According to r2SCAN+U, Ba$_2$YTi$_3$O$_8$ [P4/mmm, #123] has a Ti–O nearest-neighbor distance of 1.94 angstrom, an Y–O nearest-neighbor distance of 2.47 angstrom and a Ba–O nearest-neighbor distance of 2.79 angstrom.
According to r2SCAN, tau-V$_2$Co$_{21}$B$_6$ has a Co–B nearest-neighbor distance of 2.06 angstrom, a first-neighbor distance r(Co–Co) of 2.31 angstrom and a V–Co nearest-neighbor distance of 2.34 angstrom.
According to r2SCAN, NbVNi [Amm2, #38] has a V–Ni nearest-neighbor distance of 2.37 angstrom, a first-neighbor distance r(V–V) of 2.37 angstrom, a first-neighbor distance r(Ni–Ni) of 2.39 angstrom and a Nb–Ni nearest-neighbor distance of 2.74 angstrom.
At the r2SCAN level, KCeB$_{12}$ [Fm$\bar{3}$m, #225] shows a first-neighbor distance r(B–B) of 1.68 angstrom, a Ce–B nearest-neighbor distance of 3.06 angstrom and a K–B nearest-neighbor distance of 3.06 angstrom.
At the r2SCAN level, Zr$_2$PtGa$_3$ [Fmmm, #69] shows a Pt–Ga nearest-neighbor distance of 2.49 angstrom, a Zr–Ga nearest-neighbor distance of 2.94 angstrom and a Zr–Pt nearest-neighbor distance of 2.95 angstrom.
According to r2SCAN+rVV10, C$_{15}$H$_{11}$NO$_4$S [P$\bar{1}$, #2] has a H–N nearest-neighbor distance of 1.03 angstrom, a C–H nearest-neighbor distance of 1.08 angstrom, a C–O nearest-neighbor distance of 1.26 angstrom, a first-neighbor distance r(C–C) of 1.36 angstrom and an O–S nearest-neighbor distance of 1.44 angstrom.
At the r2SCAN level, In$_3$Ga$_8$Sn [R3m, #160] shows a first-neighbor distance r(Ga–Ga) of 2.72 angstrom, an In–Ga nearest-neighbor distance of 3.19 angstrom and a Ga–Sn nearest-neighbor distance of 3.20 angstrom.
According to r2SCAN, AgCu2VSe4 [P-42m] has a V–Se nearest-neighbor distance of 2.36 angstrom, a Cu–Se nearest-neighbor distance of 2.38 angstrom and an Ag–Se nearest-neighbor distance of 2.61 angstrom.
According to r2SCAN, ScCoNi [Imma] has a first-neighbor distance r(Co–Co) of 2.36 angstrom, a first-neighbor distance r(Ni–Ni) of 2.44 angstrom and a Sc–Ni nearest-neighbor distance of 2.79 angstrom.
According to r2SCAN, Ba$_3$Au$_4$Si$_4$ [C2/m, #12] has a first-neighbor distance r(Si–Si) of 2.38 angstrom, an Au–Si nearest-neighbor distance of 2.55 angstrom and a Ba–Au nearest-neighbor distance of 3.40 angstrom.
According to r2SCAN, Ca$_2$PtZn$_6$ [P$\bar{3}$m1, #164] has a first-neighbor distance r(Zn–Zn) of 2.59 angstrom, a Pt–Zn nearest-neighbor distance of 2.62 angstrom and a Ca–Zn nearest-neighbor distance of 3.04 angstrom.
At the r2SCAN level, Ta2FeB2 [Immm] shows a first-neighbor distance r(B–B) of 1.83 angstrom, a Fe–B nearest-neighbor distance of 2.19 angstrom and a Ta–B nearest-neighbor distance of 2.40 angstrom.
According to r2SCAN, LaMg$_6$Sn$_6$ [Immm, #71] has a first-neighbor distance r(Sn–Sn) of 2.86 angstrom, a Mg–Sn nearest-neighbor distance of 2.89 angstrom and a La–Sn nearest-neighbor distance of 3.24 angstrom.
According to r2SCAN+rVV10, Rb$_2$CuMnSe$_4$ [Fddd, #70] has a Mn–Se nearest-neighbor distance of 2.28 angstrom, a Cu–Se nearest-neighbor distance of 2.39 angstrom and a Rb–Se nearest-neighbor distance of 3.48 angstrom.
At the r2SCAN+rVV10 level, C$_{14}$H$_{17}$N$_3$O$_2$ [P$\bar{1}$, #2] shows a H–O nearest-neighbor distance of 0.99 angstrom, a H–N nearest-neighbor distance of 1.01 angstrom, a C–H nearest-neighbor distance of 1.08 angstrom, a first-neighbor distance r(C–C) of 1.21 angstrom, a C–N nearest-neighbor distance of 1.34 angstrom and a C–O nearest-neighbor distance of 1.43 angstrom.
At the r2SCAN+rVV10 level, C$_8$H$_{18}$N$_2$NiP$_2$S$_2$ [P2$_1$/c, #14] shows a H–C nearest-neighbor distance of 1.09 angstrom, a N–C nearest-neighbor distance of 1.18 angstrom, a C–S nearest-neighbor distance of 1.62 angstrom, a C–P nearest-neighbor distance of 1.81 angstrom and a N–Ni nearest-neighbor distance of 1.81 angstrom.
According to r2SCAN, BaIrSi$_2$ [C222$_1$, #20] has an Ir–Si nearest-neighbor distance of 2.34 angstrom and a Ba–Si nearest-neighbor distance of 3.29 angstrom.
At the r2SCAN level, K$_3$ScPu$_2$O$_9$ [P$\bar{3}$m1, #164] shows a Pu–O nearest-neighbor distance of 2.01 angstrom, a Sc–O nearest-neighbor distance of 2.12 angstrom and a K–O nearest-neighbor distance of 2.92 angstrom.
At the r2SCAN level, FeAs4 [C2/m] shows a Fe–As nearest-neighbor distance of 2.32 angstrom.
At the r2SCAN level, Nb$_5$CrRu$_4$ [P4/mmm, #123] shows a Nb–Cr nearest-neighbor distance of 2.65 angstrom and a Nb–Ru nearest-neighbor distance of 2.65 angstrom.
According to r2SCAN, AuPb$_2$ [I4/mcm, #140] has a first-neighbor distance r(Au–Au) of 2.87 angstrom and an Au–Pb nearest-neighbor distance of 3.13 angstrom.
At the r2SCAN level, Ca$_2$AuSn [Amm2, #38] shows an Au–Sn nearest-neighbor distance of 3.01 angstrom, a Ca–Au nearest-neighbor distance of 3.17 angstrom and a Ca–Sn nearest-neighbor distance of 3.19 angstrom.
According to r2SCAN+rVV10, RbAgGa$_2$Cl$_8$ [P$\bar{3}$, #147] has a Ga–Cl nearest-neighbor distance of 2.18 angstrom, an Ag–Cl nearest-neighbor distance of 2.72 angstrom and a Rb–Cl nearest-neighbor distance of 3.63 angstrom.
According to r2SCAN, ScPt$_2$ [C2/m, #12] has a Sc–Pt nearest-neighbor distance of 2.75 angstrom and a first-neighbor distance r(Pt–Pt) of 2.79 angstrom.
At the r2SCAN level, Mg$_3$IrAg$_2$ [Cmmm, #65] shows a Mg–Ir nearest-neighbor distance of 2.69 angstrom and a Mg–Ag nearest-neighbor distance of 2.74 angstrom.
According to r2SCAN, Hf4Ru3Ir [I4/mmm] has a Hf–Ru nearest-neighbor distance of 2.80 angstrom and a Hf–Ir nearest-neighbor distance of 2.81 angstrom.
According to r2SCAN+rVV10, Rb$_3$AgHg$_2$Cl$_9$ [P$\bar{3}$m1, #164] has an Ag–Cl nearest-neighbor distance of 2.56 angstrom, a Hg–Cl nearest-neighbor distance of 2.59 angstrom and a Rb–Cl nearest-neighbor distance of 3.64 angstrom.
According to r2SCAN, FeRh$_5$Pt$_2$ [I4/mmm, #139] has a Fe–Rh nearest-neighbor distance of 2.65 angstrom, a first-neighbor distance r(Rh–Rh) of 2.65 angstrom and a first-neighbor distance r(Pt–Pt) of 2.70 angstrom.
According to r2SCAN+rVV10, C$_7$H$_4$FO$_5$PZn$_2$ [P2$_1$/c, #14] has a H–C nearest-neighbor distance of 1.08 angstrom, a C–O nearest-neighbor distance of 1.26 angstrom, a first-neighbor distance r(C–C) of 1.39 angstrom, a P–O nearest-neighbor distance of 1.51 angstrom, a Zn–O nearest-neighbor distance of 1.92 angstrom and a Zn–F nearest-neighbor distance of 2.00 angstrom.
According to r2SCAN, HfZr3N [Pm-3m] has a Zr–N nearest-neighbor distance of 2.27 angstrom and a Hf–Zr nearest-neighbor distance of 3.22 angstrom.
According to r2SCAN, MgPdAs [P4/nmm, #129] has a Pd–As nearest-neighbor distance of 2.63 angstrom and a Mg–As nearest-neighbor distance of 2.66 angstrom.
According to r2SCAN, CsRh(HF2)F4 [P-1] has a H–F nearest-neighbor distance of 1.14 angstrom, a Rh–F nearest-neighbor distance of 1.89 angstrom and a Cs–F nearest-neighbor distance of 2.98 angstrom.